ωB97M-V//ωB97X-D3(BJ) gives Cl atom elimination from Sc(SiH3)Cl2 upon gas-phase electron capture to leave the Sc(SiH3)Cl⁻ anion (remark: not checked against measurements; spin-contaminated) a reaction threshold energy from thermochemistry at 0 K of 3.65 eV.
ωB97M-V//ωB97X-D3(BJ) gives the electron-induced cleavage of a free CF3OCHF2 molecule into neutral CF3O, the CHF2⁺ fragment ion and 2 outgoing electrons (parent molecule: difluoromethyl trifluoromethyl ether) a reaction threshold energy from thermochemistry at 0 K of 13.10 eV.
CCSD(T)//ωB97X-D3(BJ) predicts that the gas-phase ion-pair formation e⁻ + GaH(NMe2) → GaH⁺ + NMe2⁻ + e⁻ (remark: not checked against measurements) has a reaction threshold energy from thermochemistry at 0 K of 9.67 eV.
PBE0-D3(BJ)//ωB97X-D3(BJ) gives the gas-phase ion-pair formation e⁻ + Hf(MeCp)2Me → Hf(MeCp)2⁺ + CH3⁻ + e⁻ (remark: not checked against measurements) a reaction threshold energy from thermochemistry at 0 K of 8.36 eV.
ωB97M-V//ωB97X-D3(BJ) gives F atom elimination from TaHF3 upon gas-phase electron capture to leave the TaHF2⁻ anion (remark: not checked against measurements) a reaction threshold energy from thermochemistry at 0 K of 5.18 eV.
ωB97M-V//ωB97X-D3(BJ) gives the gas-phase ion-pair formation e⁻ + GaMe(OH)2 → GaMe(OH)⁺ + OH⁻ + e⁻ (remark: not checked against measurements) a reaction threshold energy from thermochemistry at 0 K of 9.44 eV.
PBE0-D3(BJ)//ωB97X-D3(BJ) gives the gas-phase dissociative ionization e⁻ + Cu(acac)(C2H4) → Cu(C2H4) + acac⁺ (rearranged) + 2 e⁻ (acac: acetylacetonato) (remark: not checked against measurements) a reaction threshold energy from thermochemistry at 0 K of 13.02 eV.
r2SCAN-D4//ωB97X-D3(BJ) predicts that the gas-phase dissociative electron attachment e⁻ + PtCp(OH) → PtCp + OH⁻ (remark: not checked against measurements) has a reaction threshold energy from thermochemistry at 0 K of 2.17 eV.
r2SCAN-D4//ωB97X-D3(BJ) predicts that the gas-phase EI fragmentation pathway AlBr3(C2H4) + e⁻ → AlBr2(C2H4) + Br⁺ + 2e⁻ (remark: not checked against measurements) has a reaction threshold energy from thermochemistry at 0 K of 15.35 eV.
CCSD(T)//ωB97X-D3(BJ) gives electron-impact ion-pair formation of Cd⁺ and Br⁻ from gas-phase CdBr (remark: not checked against measurements) a reaction threshold energy from thermochemistry at 0 K of 7.07 eV.
PBE0-D3(BJ)//ωB97X-D3(BJ) predicts that the gas-phase ion-pair formation e⁻ + ZnEt2(OMe2) → ZnEt(OMe2)⁺ + C2H5⁻ + e⁻ (remark: not checked against measurements) has a reaction threshold energy from thermochemistry at 0 K of 8.30 eV.
r2SCAN-D4//ωB97X-D3(BJ) predicts that the gas-phase dissociative electron attachment e⁻ + S(OMe)2 → S(OMe) + OCH3⁻ (remark: not checked against measurements) has a reaction threshold energy from thermochemistry at 0 K of 1.11 eV.